DFT results

When Fe on Ga's site with added H near the interface of Si3N4 on the polar faces of GaN (3.2 Å into the GaN from interface 1, the Ga face, (0001), of GaN against Si3N4) is calculated with r²SCAN (remark: one site in one model; its depth differs with its charge; this method missed its lab check), the N-H bond length (charge state 0) is 1.032 Å, the harmonic N-H stretch wavenumber (charge state 0) is 3229 cm-1, the anharmonic N-H stretch wavenumber (charge state 0) is 3041 cm-1, the harmonic N-D stretch wavenumber (charge state 0) is 2359 cm-1 and the anharmonic N-D stretch wavenumber (charge state 0) is 2259 cm-1.